Calculations on ordered Hf0.5Zr0.5O2 (space group #115) (+1.2% biaxial strain parallel to (001)) with MACE-MPA-0 (machine-learned potential) yield a strain-induced change in total energy of 5.496 meV/atom and a ⟨σ∥⟩ (tension positive) of 6.261 GPa.
Calculations on C49 TiSi2 (space group Cmcm) (+1% uniaxial strain along [010]) with MACE-MPA-0 (machine-learned potential) yield a strain-induced change in total energy of 0.859 meV/atom and a longitudinal stress in uniaxial tension (+) or compression (−) of 1.901 GPa.
Calculations on ordered NiSi0.25Ge0.75 (space group #6) (-0.8% biaxial strain parallel to (100)) with PET-OMAD-S (machine-learned potential) yield a strain-induced change in total energy of 0.760 meV/atom and a ⟨σ∥⟩ (tension positive) of -1.204 GPa.
With MACE-MPA-0 (machine-learned potential), we obtain for Mg4Zn3O7 (space group #166) (under uniaxial strain of +0.75% in the [0001] direction) a strain-induced change in total energy of 0.462 meV/atom and a longitudinal stress in uniaxial tension (+) or compression (−) of 2.008 GPa.
Calculations on In3GaSe4 (space group P3m1) (+2% biaxial strain in the (0001) plane, other dimensions held) with PET-OMAD-S+D3(BJ) (machine-learned potential) yield a strain-induced change in total energy of 6.227 meV/atom and a ⟨σ∥⟩ (tension positive) of 1.792 GPa.
With PET-MAD-S 1.6 (machine-learned potential), we obtain for NbW2Mo3 (space group #35) (+3% biaxial strain parallel to (010)) a strain-induced change in total energy of 29.81 meV/atom and a ⟨σ∥⟩ (tension positive) of 9.470 GPa.
Calculations on ordered Ba0.25Sr0.75F2 (space group #166) (+0.5% biaxial strain parallel to (0001)) with PBEsol yield a strain-induced change in total energy of 0.118 meV/atom and a ⟨σ∥⟩ (tension positive) of 0.550 GPa.
Calculations on ordered W0.5Mo0.5S2 (space group #187) (+2.25% biaxial strain parallel to (0001)) with GFN1-xTB (tight binding) (remark: doubtful: it relaxed to a cell whose proportions differ from the given one's by over 8%) yield a strain-induced change in total energy of 11.19 meV/atom and a ⟨σ∥⟩ (tension positive) of 4.441 GPa.
Calculations on MoSi3C4 (space group P3m1) (+6.75% shear strain between [11-20] and [1-100]) with PET-OMat-S (machine-learned potential) yield a strain-induced change in total energy of 20.28 meV/atom and a tangential stress of 8.818 GPa.
With PBE+D3(BJ), we obtain for ordered InTe0.25Se0.25S0.5 (space group #156) (+3% biaxial strain parallel to (0001)) a strain-induced change in total energy of 10.46 meV/atom and a ⟨σ∥⟩ (tension positive) of 1.796 GPa.
Calculations on Nb2CN (space group #129) (under uniaxial strain of -2.4% in the [001] direction) with PBE (remark: doubtful) yield a strain-induced change in total energy of 13.36 meV/atom.
With r²SCAN, we obtain for GaAs (+1.2% biaxial strain parallel to (110)) a strain-induced change in total energy of 3.294 meV/atom and a ⟨σ∥⟩ (tension positive) of 1.887 GPa.